Computed values

We ran r2SCAN on a neutral Zn vacancy (site 6 of 6) in Zn6S3SeTe2 [Cm] (24-atom cell) and found that its average outward breathing displacement of the defect's nearest neighbours is -0.119 Å and its maximum atomic displacement in the host lattice is 0.280 Å.
When a V_O^0 center (next to 1 Fe) in Ba3FeBi2O9 [P-3m1, no. 164] (30-atom simulation cell) is calculated with r2SCAN, the average outward breathing displacement of the defect's nearest neighbours is -0.010 Å and the maximum atomic displacement in the host lattice is 0.512 Å.
When a Zn_Ga^0 center (4-fold site) in ZnGa5O8 [I-4m2, no. 119] (28-atom simulation cell) is calculated with r2SCAN, the average outward breathing displacement of the defect's nearest neighbours is 0.044 Å and the maximum atomic displacement in the host lattice is 0.048 Å.
When an Al_Ga^0 center in ScGaAl2N4 [Cmmm, no. 65] (32-atom simulation cell) is calculated with r2SCAN, the average outward breathing displacement of the defect's nearest neighbours is -0.038 Å and the maximum atomic displacement in the host lattice is 0.039 Å.
We ran r2SCAN on a neutral Ag vacancy (site 2 of 2) in TiAg3Zn12 [P4/mmm] (32-atom cell) and found that its average outward breathing displacement of the defect's nearest neighbours is -0.089 Å and its maximum atomic displacement in the host lattice is 0.139 Å.
We ran r2SCAN on a V_Co^0 center in Co2Al3 [I4/mmm, no. 139] (25-atom simulation cell) and found that its average outward breathing displacement of the defect's nearest neighbours is -0.079 Å and its maximum atomic displacement in the host lattice is 0.123 Å.
We ran r2SCAN on a V_Ir^0 center (next to 9 Ir and 3 Pt) in Ir2CoPt [R3m, no. 160] (36-atom simulation cell) and found that its average outward breathing displacement of the defect's nearest neighbours is -0.038 Å and its maximum atomic displacement in the host lattice is 0.069 Å.
When a V_Y^0 center (site 2 of 3) in Y5CS5 [P-1, no. 2] (33-atom simulation cell) is calculated with r2SCAN, the average outward breathing displacement of the defect's nearest neighbours is 0.115 Å and the maximum atomic displacement in the host lattice is 0.364 Å.
When a Sn_Te^0 center (next to 3 Sn) in SnMoTe4 [P-6m2, no. 187] (24-atom simulation cell) is calculated with r2SCAN+rVV10, the average outward breathing displacement of the defect's nearest neighbours is 0.034 Å and the maximum atomic displacement in the host lattice is 0.400 Å.
We ran r2SCAN on a neutral Co vacancy (site 2 of 4) in Ti3TaCo8 [R3m] (36-atom cell) (remark: doubtful) and found that its average outward breathing displacement of the defect's nearest neighbours is -0.085 Å and its maximum atomic displacement in the host lattice is 0.104 Å.
We ran r2SCAN on a V_Pt^0 center (next to 5 Pt and 5 Ti) in Ti3Pt5 [P4/mmm, no. 123] (32-atom simulation cell) and found that its average outward breathing displacement of the defect's nearest neighbours is -0.070 Å and its maximum atomic displacement in the host lattice is 0.216 Å.
When a Cu_Sr^0 center in SrCu3O4 [P4/mmm, no. 123] (32-atom simulation cell) is calculated with r2SCAN, the average outward breathing displacement of the defect's nearest neighbours is -0.026 Å and the maximum atomic displacement in the host lattice is 0.265 Å.
When a V_Al^0 center (12-fold site) in CaPd4Al6 [P-6m2, no. 187] (33-atom simulation cell) is calculated with r2SCAN, the average outward breathing displacement of the defect's nearest neighbours is -0.012 Å and the maximum atomic displacement in the host lattice is 0.077 Å.
We ran r2SCAN on a V_Sc^0 center (next to 4 Cu, 3 Ru, 6 Sc and 1 Zn) in Sc4RuCu2Zn [R-3m, no. 166] (32-atom simulation cell) and found that its average outward breathing displacement of the defect's nearest neighbours is -0.022 Å and its maximum atomic displacement in the host lattice is 0.208 Å.
When a N_Ga^0 center (4-fold site) in Ba6Ga5N [R-3c, no. 167] (24-atom simulation cell) is calculated with r2SCAN, the average outward breathing displacement of the defect's nearest neighbours is 0.016 Å and the maximum atomic displacement in the host lattice is 0.156 Å.
When a V_Se^0 center (site 2 of 2) in ordered ZnS0.25Se0.75 [I-42m, no. 121] (32-atom simulation cell) is calculated with r2SCAN, the average outward breathing displacement of the defect's nearest neighbours is -0.088 Å and the maximum atomic displacement in the host lattice is 0.751 Å.